formula	symmetry	method	remark	energy of mixing from Sn4Se3S5 and Hf4Se3S5 in the Cm structure [meV/atom]
Hf1 S5 Se3 Sn3	Cm	GGA-PBE	doubtful: it includes the strain energy of another functional's geometry	32.24